1. Fe8 O32 P7 V1 in P1: r²SCAN+U shear modulus G 12 GPa, Young's modulus E 21 GPa